Simulation summary

Ga₅AlAs₆ in #156 was studied in PBE, where its a-axis lattice constant equals 4.065 Å, its c-axis lattice parameter equals 19.89 Å, its ρ_calc equals 4.814 g/cm3 and its average distance from each atom to its closest neighbor equals 2.486 Å.